* reaction MoCp(CO)2(NO)(g) → Mo(s) + 3/2 C2H2(g) + HCN(g) + 3 CO(g) + 1/2 H2(g): ωB97M(2) with measured sublimation enthalpies (remark: the same calculation in ωB97M-V missed its lab check) reaction enthalpy at 298 K 4.21 eV